hybrid DFT (HSE06) gives matlockite-type CaHCl a computed band gap of 5.0 eV.
r2SCAN+rVV10 gives KSiHS in No. 62 a computed band gap of 1.5 eV.